Simulation summary

formula & symmetry & system & functional & remark & surface energy σ [J/m^2] & observed \\
\hline
YPtSb & F-43m & (110) surface, 13.8 Å film & PET-MAD-S 1.6 (machine-learned potential) & - & 1.20 & - \\
ordered W₀.₅Mo₀.₅Si₂ & C2/m & (100) facet, 11.7 Å thin film & PET-OMAD-S (machine-learned potential) & - & 2.43 & - \\
B2 TiRu & - & (110) facet, 13.1 Å thin film & LDA & doubtful: it includes the strain energy of another functional's geometry & 2.95 & - \\
WC & P63/mmc & (10-10) surface, 5.1 Å film & MACE-MPA-0 (machine-learned potential) & - & 2.94 & WC (P-6m2): mean surface energy = 2.8 J/m² \\
rubidium trisulfide & Cmc2₁ & (100) facet, 15.1 Å thin film & PBE & - & 0.19 & - \\
Al2 Ga1 Sb3 & Cm & (010) facet, 13.0 Å thin film & PBE & doubtful: it includes the strain energy of another functional's geometry & 0.49 & - \\
ordered PbSe₀.₂Te₀.₈ & R-3m & (11-20) facet, 9.0 Å thin film & MACE-MPA-0 (machine-learned potential) & - & 0.20 & - \\
In2ScAlAs4 & P3m1 & (11-20) surface, 6.3 Å film & PET-MAD-S 1.6 (machine-learned potential) & - & 0.67 & - \\
yttrium nickel borocarbide & I4/mmm & (100) facet, 3.5 Å thin film & PBE & - & 2.06 & - \\
NiSi2 & Fm-3m & (110) surface, 9.6 Å film & PBEsol & doubtful: it includes the strain energy of another functional's geometry & 1.44 & - \\
Ga4AlP5 & Imm2 & (100) surface, 7.8 Å film & PET-MAD-S 1.6 (machine-learned potential) & - & 0.90 & - \\
Al4 Co1 La1 & Pmma & (001) facet, 13.8 Å thin film & PET-OMat-S (machine-learned potential) & - & 0.94 & - \\
ordered Zr₀.₅Ti₀.₅C & Pmmn & (010) facet, 9.6 Å thin film & LDA & doubtful: it includes the strain energy of another functional's geometry & 2.69 & - \\
Co1 Ru1 & Cmcm & (001) facet, 9.8 Å thin film & PBEsol & - & 3.09 & - \\
bcc chromium & - & (001) facet, 10.0 Å thin film & PBE & doubtful & 3.65 & Cr (bcc, Im-3m): mean surface energy = 2.32 J/m² (value for 0 K) \\
Mo2 Si6 W1 & C222 & (001) facet, 19.7 Å thin film & PET-OMAD-S+D3(BJ) (machine-learned potential) & - & 2.74 & - \\
Hf2 N2 S1 & P6₃/mmc & (11-20) facet, 7.2 Å thin film & PBE & - & 1.38 & - \\
Hf1 N1 Ti1 & Cmmm & (010) facet, 3.7 Å thin film & PBEsol & - & 2.72 & - \\
rutile vanadium dioxide & P4₂/mnm & (100) facet, 11.5 Å thin film & PBE+U & doubtful: it includes the strain energy of another functional's geometry & 0.22 & - \\
C4 Si3 Ta1 & P3m1 & (11-20) facet, 7.8 Å thin film & PET-OMat-S (machine-learned potential) & - & 2.12 & - \\
HfNiSi2 & Pmn21 & (100) surface, 5.7 Å film & vdW-DF & doubtful: it includes the strain energy of another functional's geometry & 1.19 & - \\
Co1 Ni1 Ru1 & Imm2 & (010) facet, 3.5 Å thin film & PBEsol & - & 3.13 & - \\
niobium disulfide & P4₂/mnm & (001) facet, 9.9 Å thin film & PET-OMAD-S (machine-learned potential) & - & 0.96 & - \\
Co1 Ge1 Ni1 Si1 & Pmm2 & (110) facet, 6.7 Å thin film & LDA & doubtful: it includes the strain energy of another functional's geometry & 1.36 & - \\
ordered InP₀.₅As₀.₅ & Pmn2₁ & (100) facet, 6.4 Å thin film & PBE & - & 0.55 & - \\
ordered GeS₀.₅Te₀.₅ & Cm & (010) facet, 8.1 Å thin film & MS2 & doubtful: it includes the strain energy of another functional's geometry & 0.29 & - \\
ordered GaP₀.₅As₀.₂₅Sb₀.₂₅ & R3m & (11-20) facet, 6.1 Å thin film & PBE & - & 0.56 & - \\
rock-salt TiC & Fm-3m & (110) surface, 12.3 Å film & vdW-DF2 & doubtful: it includes the strain energy of another functional's geometry & 3.31 & TiC (Fm-3m): mean surface energy = 1.19 J/m² (face) \\
ordered CaCl₁.₅Br₀.₅ & P-6m2 & (11-20) facet, 4.7 Å thin film & PBEsol & - & 0.11 & - \\
Ni3Sn & P63/mmc & (0001) surface, 4.2 Å film & PBEsol & - & 1.63 & - \\
HfNb2CN2 & P-3m1 & (10-10) surface, 8.2 Å film & PBEsol & - & 2.65 & - \\
MgPb & Pmma & (100) surface, 8.0 Å film & SevenNet-0 (machine-learned potential) & - & 0.30 & - \\